formula, symmetry, functional, result
CsNa₂CuO₂, No. 139, r²SCAN, ΔE(VB1–VB2) 0.00 eV
Ni₆RuGa, No. 69, r²SCAN, ε_2 at 0.5 eV excluding the intraband (Drude) term 89; ε_2 at 0.75 eV excluding the intraband (Drude) term 69; ε_2 at 1 eV excluding the intraband (Drude) term 60; ε_2 at 1.25 eV excluding the intraband (Drude) term 54; ε_2 at 1.5 eV excluding the intraband (Drude) term 42; ε_2 at 2 eV excluding the intraband (Drude) term 25